Computed values

We ran transition-state theory on HSE06-D3(BJ)//r2SCAN+rVV10 on the reaction O-[C6H11]* + Ru(EtCp)2 → O-Ru(EtCp)* + [C6H11]EtCp (Ru(EtCp)2 = bis(ethylcyclopentadienyl)ruthenium) at a full inhibitor layer of 3-hexyne (bound by hexyne + H* → C6H11*; 3.0 per nm²), less one molecule per cell, on hydroxylated monoclinic ZrO2 (-111) surface with a bridging OH density of 4.5 nm⁻² (surface cell area 1.33 nm², p = 10 Pa) (remark: not checked against measurements; from a constrained structure, not a true saddle; the reference layer relaxed to a lower form; with estimated vibrations) and found that its log10 of the rate constant of the reaction from the adsorbed state in s⁻¹ (250 °C) is -23.1. When the reaction [C5H4N]* + MoF6 → F* + [C5H4N]MoF5* at a full inhibitor layer of pyridine (bound by pyridine → C5H4N* + ½ H2; 4.5 per nm²) on bare TiN(100) slab (surface cell area 1.78 nm², p = 10 Pa) is calculated with transition-state theory on rev-vdW-DF2//r2SCAN+rVV10 (remark: not checked against measurements; each molecule is taken to wait as the bound ion; from a constrained structure, not a true saddle; its electronic state is in doubt; the adsorbed precursor is ionized, so this holds only at about one per cell; the top may be a constrained point on the way into the layer; with estimated vibrations), the log10 of the rate constant of the reaction from the adsorbed state in s⁻¹ (400 °C) is -9.2. We ran transition-state theory on rev-vdW-DF2//r2SCAN+rVV10 on the reaction OH* + SiMe3(NHSiMe3) → hmds* + H2O (SiMe3(NHSiMe3) = hexamethyldisilazane) on amorphous HfO2 with 6.7 OH/nm² (surface cell area 1.19 nm², p = 10 Pa) (remark: this method missed its lab check on sticking probabilities; one patch of a glass that a learned potential made; with estimated vibrations) and found that its log10 of the rate constant of the reaction from the adsorbed state in s⁻¹ (250 °C) is 2.0. When the reaction Mo(cht)(CO)3 → Mo(cht)(CO)2* + CO (Mo(cht)(CO)3 = tricarbonyl(cycloheptatriene)molybdenum) at a full inhibitor layer of acetylacetone (enol) (bound by Hacac + NH2* → C5H7O2* + NH3; 3.4 per nm²) on amorphous Si3N4 surface with 4.3 NH2 nm⁻² and 4.3 NH nm⁻² (surface cell area 1.16 nm², p = 10 Pa) is calculated with transition-state theory on rev-vdW-DF2//r2SCAN+rVV10 (remark: not checked against measurements; from a constrained structure, not a true saddle; its edge-sharing tetrahedra may be unusually reactive; one patch of a glass that a learned potential made; the slab has a lower form; with estimated vibrations), the log10 of the rate constant of the reaction from the adsorbed state in s⁻¹ (250 °C) is -49.9. When the reaction aniline → C6H6N* + H* (by C-H scission) on clean (110) facet of Cu (surface cell area 1.08 nm², p = 10 Pa) is calculated with transition-state theory on rev-vdW-DF2//r2SCAN+rVV10 (remark: this method missed its lab check on sticking probabilities; with estimated vibrations), the log10 of the rate constant of the reaction from the adsorbed state in s⁻¹ (250 °C) is 1.8. We ran transition-state theory on rev-vdW-DF2//r2SCAN+rVV10 on the reaction [C2H3O2]* + Ta(NMe2)5 → NMe2* + [C2H3O2]Ta(NMe2)4* (Ta(NMe2)5 = pentakis(dimethylamido)tantalum) at a full inhibitor layer of acetic acid (bound by AcOH → C2H3O2* + ½ H2; 7.4 per nm²) on bare W(110) (1.48 nm² cell, gas at 10 Pa) (remark: not checked against measurements; a surface atom is drawn up, over an unknown barrier; from a constrained structure, not a true saddle; with estimated vibrations) and found that its log10 of the rate constant of the reaction from the adsorbed state in s⁻¹ (250 °C) is -67.0. When the reaction Mo(C6H6)2 → Mo(C6H6)* + C6H6 at a full inhibitor layer of aniline (bound by aniline + OH* → C6H6N* + H2O; 4.5 per nm²) on amorphous Al2O3 with 7.2 OH per nm² (1.11 nm² cell, gas at 10 Pa) is calculated with transition-state theory on optB88-vdW//r2SCAN+rVV10 (remark: not checked against measurements; a structure isn't fully relaxed; a surface atom is drawn up, over an unknown barrier; from a constrained structure, not a true saddle; one patch of a glass that a learned potential made; the slab has a lower form; with estimated vibrations), the log10 of the rate constant of the reaction from the adsorbed state in s⁻¹ (250 °C) is -78.3. We ran transition-state theory on HSE06-D3(BJ)//r2SCAN+rVV10 on the reaction [C6H4N3]* + Ru(EtCp)2 → EtCp* + [C6H4N3]Ru(EtCp) (Ru(EtCp)2 = bis(ethylcyclopentadienyl)ruthenium) at a full inhibitor layer of benzotriazole (bound by benzotriazole + OH* → C6H4N3* + H2O; 2.1 per nm²), less one molecule per cell, on amorphous SiO2 with 4.1 OH/nm² (surface cell area 1.45 nm², p = 10 Pa) (remark: not checked against measurements; from a constrained structure, not a true saddle; one patch of a glass that a learned potential made; the reference layer relaxed to a lower form; the slab has a lower form; with estimated vibrations) and found that its log10 of the rate constant of the reaction from the adsorbed state in s⁻¹ (250 °C) is -12.7. We ran transition-state theory on optB88-vdW//r2SCAN+rVV10 on the reaction Hf(OtBu)4 → Hf(OtBu)3* + OtBu* (Hf(OtBu)4 = tetrakis(tert-butoxo)hafnium) at a full inhibitor layer of butylphosphonic acid (bound by BuPO3H2 → PC4H10O3* + ½ H2; 5.7 per nm²), less one molecule per cell, on bare Ru(0001) (1.57 nm² cell, gas at 10 Pa) (remark: not checked against measurements; a surface atom is drawn up, over an unknown barrier; from a constrained structure, not a true saddle; the reference layer relaxed to a lower form; with estimated vibrations) and found that its log10 of the rate constant of the reaction from the adsorbed state in s⁻¹ (250 °C) is -62.0. When the reaction Si-H* + MoCl5 → Si-Cl* + MoHCl4 at a full inhibitor layer of butylphosphonic acid (bound by BuPO3H2 + H* → PC4H10O3* + H2; 5.1 per nm²), less one molecule per cell, on Si(100)-(2×1), with one H on each dimer atom (1.18 nm² cell, gas at 10 Pa) is calculated with transition-state theory on HSE06-D3(BJ)//r2SCAN+rVV10 (remark: not checked against measurements; a structure isn't fully relaxed; from a constrained structure, not a true saddle; its electronic state is in doubt; with estimated vibrations), the log10 of the rate constant of the reaction from the adsorbed state in s⁻¹ (400 °C) is -2.3. When the reaction HfI4 → HfI3* + I* on amorphous TiO2 with 4.1 OH/nm² (surface cell area 1.46 nm², p = 10 Pa) is calculated with transition-state theory on ωB97M-V//r2SCAN+rVV10 (remark: r2SCAN+rVV10 missed its lab check on sticking probabilities; one patch of a glass that a learned potential made; with estimated vibrations), the log10 of the rate constant of the reaction from the adsorbed state in s⁻¹ (250 °C) is 3.5. We ran transition-state theory on rev-vdW-DF2//r2SCAN+rVV10 on the reaction Mo(PhEt)2 → Mo(PhEt)* + PhEt* (Mo(PhEt)2 = bis(ethylbenzene)molybdenum) at a full inhibitor layer of butanal (bound by butanal → C4H7O* + ½ H2; 5.9 per nm²), less one molecule per cell, on bare Mo(110) (1.54 nm² cell, gas at 10 Pa) (remark: not checked against measurements; a structure isn't fully relaxed; from a constrained structure, not a true saddle; the inhibitors move aside, over an unknown barrier; with estimated vibrations) and found that its log10 of the rate constant of the reaction from the adsorbed state in s⁻¹ (250 °C) is -63.7. We ran transition-state theory on optB88-vdW//r2SCAN+rVV10 on the reaction HfCl4 → HfCl3* + Cl* at a full inhibitor layer of (dimethylamino)trimethylsilane (bound by SiMe3(NMe2) → SiC3H9* + C2H6N*; 1.3 per nm²) on bare C54-TiSi2(001) slab (surface cell area 1.57 nm², p = 10 Pa) (remark: not checked against measurements; from a constrained structure, not a true saddle; the inhibitors move aside, over an unknown barrier; the slab has a lower form; the top may be a constrained point on the way into the layer; with estimated vibrations) and found that its log10 of the rate constant of the reaction from the adsorbed state in s⁻¹ (250 °C) is 10.3. When the reaction Ru(tmm)(CO)3 → Ru(tmm)(CO)2* + CO (Ru(tmm)(CO)3 = tricarbonyl(trimethylenemethane)ruthenium) at a full inhibitor layer of acetic acid (bound by AcOH + OH* → C2H3O2* + H2O; 5.6 per nm²), less one molecule per cell, on Cu2O(100) with 5.6 bridging OH per nm² (a model of copper's native oxide) (1.43 nm² cell, gas at 10 Pa) is calculated with transition-state theory on optB88-vdW//r2SCAN+rVV10 (remark: not checked against measurements; with estimated vibrations), the log10 of the rate constant of the reaction from the adsorbed state in s⁻¹ (250 °C) is -11.3. When the reaction Si-H* + MoO2Cl2 → Si-Cl* + MoHO2Cl on 4H-SiC(0001) with 1 ML of H (one atop each surface Si) (surface cell area 0.98 nm², p = 10 Pa) is calculated with transition-state theory on rev-vdW-DF2//r2SCAN+rVV10 (remark: this method missed its lab check on sticking probabilities; on the hexagonally stacked one of this polytype's two terraces; with estimated vibrations), the log10 of the rate constant of the reaction from the adsorbed state in s⁻¹ (250 °C) is -3.3. When the reaction [C2H3O2]* + Ru(EtCp)2 → EtCp* + [C2H3O2]Ru(EtCp)* (Ru(EtCp)2 = bis(ethylcyclopentadienyl)ruthenium) at a full inhibitor layer of acetic acid (bound by AcOH → C2H3O2* + ½ H2; 6.8 per nm²) on clean (0001) facet of Co (surface cell area 1.47 nm², p = 10 Pa) is calculated with transition-state theory on optB88-vdW//r2SCAN+rVV10 (remark: not checked against measurements; a surface atom is drawn up, over an unknown barrier; from a constrained structure, not a true saddle; with estimated vibrations), the log10 of the rate constant of the reaction from the adsorbed state in s⁻¹ (250 °C) is -44.6. We ran transition-state theory on optB88-vdW//r2SCAN+rVV10 on the reaction MoCl5 → MoCl4* + Cl* at a full inhibitor layer of butanethiol (bound by BuSH + OH* → C4H9S* + H2O; 4.1 per nm²), less one molecule per cell, on amorphous WO3 with an OH density of 4.1 nm⁻², as a model of native W oxide (surface cell area 1.46 nm², p = 10 Pa) (remark: not checked against measurements; from a constrained structure, not a true saddle; one patch of a glass that a learned potential made; with estimated vibrations) and found that its log10 of the rate constant of the reaction from the adsorbed state in s⁻¹ (400 °C) is 1.8.